tetragonal HfGaAlSi (space group No. 119) by r2SCAN → density 7.82 g/cm³, cohesive energy 4.67 eV/atom, states at Fermi level 0.20 per eV per atom
LiBaCl3 (space group R-3c) by r2SCAN → density 3.50 g/cm³, energy above competing phases 35 meV/atom, cohesive energy 4.07 eV/atom
Li3CrO3F (space group Pm-3m) by r²SCAN+U → density 3.85 g/cm³, energy above competing phases 138 meV/atom, states at Fermi level 0.38 per eV per atom
CaZn(SCN)4 (space group I-4) by r2SCAN → density 2.02 g/cm³, energy above competing phases 282 meV/atom, cohesive energy 4.86 eV/atom